Calculated properties

ReTe2 [P-1]; r2SCAN+rVV10; V/N: 26 Å³ per atom
C2TiW [I41/amd, No. 141]; r2SCAN; V/N: 10 Å³ per atom
TlGdS2 [R-3m]; r2SCAN; V/N: 27 Å³ per atom
AuMgSb [F-43m, No. 216]; r2SCAN; V/N: 23 Å³ per atom